Task: estimate the transition-state theory with Eckart tunneling on r2SCAN-D4//ωB97X-D3(BJ) result for the gas-phase silylation Pt(MeCp)(CH3)3 + Si2Cl6 → Pt(SiCl3)(MeCp)(CH3)2 + SiCl3CH3 (remark: not checked against measurements; part of the path wasn't followed, so the barrier may be higher; a far lower saddle may exist).
Answer: log10(k_∞/cm³ molecule⁻¹ s⁻¹) at 100 °C -46.2, log10(k_∞/cm³ molecule⁻¹ s⁻¹) at 200 °C -40.0, log10(k_∞/cm³ molecule⁻¹ s⁻¹) at 300 °C -35.9 and log10(k_∞/cm³ molecule⁻¹ s⁻¹) at 400 °C -33.0

Q: What does optB88-vdW on rev-vdW-DF2 geometries give for an ordered monolayer of C6H6O (R-OH → RO* + ½ H2, R = phenyl) on pristine (111) facet of Ir (4.49 molecules/nm², 2 per cell) (remark: not checked against measurements; a thicker slab probably binds a little more strongly)?
A: The monolayer formation energy per molecule from the uncoated substrate and the vapor (negative values favorable) is -0.45 eV.

Q: What does RPBE//rev-vdW-DF2 give for the reaction HCOOH* → CHOH* + O* on Ru(0001) precovered with 1.3 DMPD per nm² (1.59 nm² cell, dmpd: 2,4-dimethylpentadienyl) (remark: an adsorbed state may be short-lived)?
A: The E_a,rev (from separately adsorbed products) is 0.88 eV.

Q: What does ωB97M-V//r2SCAN+rVV10 with a CCSD(T) cluster correction give for the reaction H(g) + F* → HF(g) (abstraction by a radical) at a surface C atom on diamond(001)-2×1, otherwise covered with H (adjacent C-H group, surface supercell of 1.01 nm²) (remark: not checked against measurements)?
A: The adsorption energy prior to reaction, negative for binding is 0.01 eV, the E(separated products) − E(separated reactants) is -0.69 eV, the ΔE_rxn from the separated reactants to the adsorbed products, prior to desorption is -1.05 eV and the product desorption energy is 0.36 eV.

Task: estimate the r2SCAN with half a core hole result for a random O atom in amorphous Ga-Zn oxide (Ga:Zn = 1:2) (defect-free) (remark: such values missed their lab check; a learned potential made the glass).
Answer: O K-edge XAS onset energy averaged over 56 sites (at a cross section of 0.25 Mb, broadened by 1 eV, aligned to the experimental ZnO peak) 532.42 eV, 56-site minimum of the O K-shell photoabsorption threshold E_th (0.25 Mb crossing, 1 eV smearing, calibrated to the experimental ZnO peak position) 531.37 eV, highest O K-edge XAS onset energy among 56 sites (at a cross section of 0.25 Mb, broadened by 1 eV, aligned to the experimental ZnO peak) 533.28 eV, standard deviation (1σ) of the O K-edge absorption onset over 56 sites 0.39 eV, mean O K-edge absorption threshold energy over the 12 sites coordinated to 2 Ga and 1 Zn (defined at 0.25 Mb, 1 eV broadening, energy axis calibrated on the measured ZnO peak) 532.68 eV and mean O K-edge absorption threshold energy over the 5 sites coordinated to 2 Ga and 2 Zn (defined at 0.25 Mb, 1 eV broadening, energy axis calibrated on the measured ZnO peak) 532.65 eV

Q: What does rev-vdW-DF2 give for the band of the bend of OH bonded to In (mixed with the torsion of OH bonded to Si; the lower in wavenumber of 2 such; one mode per cell) at the reacting site after the step In-O-H* + HfCl4 → In-O-HfCl3* + HCl (earlier: InMe3 binds at O-H and loses Me as CH4, then H2O replaces the grafted group's Me with OH, releasing CH4 (twice)) on α-cristobalite SiO2(101) with 4.9 single silanols per nm² (1.6 nm² cell) (remark: not checked against measurements; the product may have lower forms)?
A: The per-cell infrared absorption intensity for light polarized normal to the surface is 0.0 km/mol.

Q: What does r2SCAN ΔSCF on r2SCAN+rVV10 geometries give for an O atom (in OH; bonded to H, and to Pt of the surface) of reacted acetic acid (split into C2H3O (on O and Pt) and OH (on Pt)) on (2×2) phase of fcc-site O on Pt(111) at 1/4 ML coverage (surface coverage 0.94 nm⁻²) (remark: not checked against measurements; other products may be lower)?
A: The O 1s CLS with the bare substrate's work function added, vs. gaseous AcOH (O site bonded to H and C) is -4.92 eV, the initial-state part of the O 1s shift (relative to O bonded to H and C in gaseous AcOH, after adding the adsorbate-free surface's work function) is -0.57 eV and the final-state (screening) part of the O 1s shift (relative to O bonded to H and C in gaseous AcOH, after adding the adsorbate-free surface's work function) is -4.35 eV.

Q: What does HSE06 on r2SCAN geometries give for an O atom (of a hydroxyl; neighbours Zn at 2.00 Å (which has 4 O), Zn at 2.01 Å (4 O), Zn at 2.07 Å (5 O); H at 0.968 Å; 0.97 Å from the defect) at an O vacancy holding two H (charge +2; as one H on metal and a hydroxyl; the missing O was bonded to 3 In and 1 Zn; nearest metals Zn at 1.7 Å, In at 2.0 Å, In at 2.6 Å, In at 3.0 Å and In at 3.6 Å) in amorphous indium zinc oxide with an atomic In:Zn ratio of 1:3 (remark: such values missed their lab check; a learned potential made the glass)?
A: The ¹⁷O quadrupolar coupling constant C_Q is -6.41 MHz and the EFG asymmetry parameter η is 0.07.